First-principles data

Q: What does HISS give for O vacancy with 2 added H atoms near the amorphous HfO$_{2}$/amorphous InGaZn$_{4}$O$_{7}$ interface (1.8 Å from interface 1 on the amorphous InGaZn$_{4}$O$_{7}$ side) (remark: one site in one model; one charge is only metastable; the glass itself may hold the carrier; its depth differs with its charge; the same calculation in HSE06 missed its lab check)?
A: The ε(+2/+1) − E$_{VBM}$, a-InGaZn$_{4}$O$_{7}$ is 4.34 eV and the ε(+2/0) − E$_{VBM}$, a-InGaZn$_{4}$O$_{7}$ is 3.79 eV.